low-density non-crystalline InGaZnO$_4$ (mass density 5.53 g/cm³), Ga atom (bonded to 4 O; 3.47 Å from the defect) at interstitial H (charge -1; as H on metal; nearest metals Ga at 1.7 Å, Ga at 2.0 Å, Zn at 2.9 Å, Ga at 2.9 Å and Ga at 3.4 Å); r²SCAN (remark: such values missed their lab check; a learned potential made the glass; usually not the lowest form at this charge; includes a lasting rearrangement of the glass); ⁷¹Ga quadrupole coupling C_Q (eQV_zz/h): 8.5 MHz; EFG tensor asymmetry: 0.54